Calculated properties

Crystal & Symmetry & System & Functional & Volume [Å³/atom] \\
\hline
ZnAl4Sb4S & R3m, no. 160 & - & PET-OMat-S (machine-learned potential) & 28.4 \\
GaAl3P2Bi2 & R3m, no. 160 & +1.5% biaxial strain parallel to (0001) & HSE03 & 26.5 \\